Computed values

Q: What does r2SCAN+D3(BJ) give for Hg3Zn2Te5 (I-4m2) (+2.4% uniaxial strain along [001], other dimensions held)?
A: The strain energy is 3.371 meV per atom and the uniaxial tensile stress (negative in compression) is 1.394 GPa.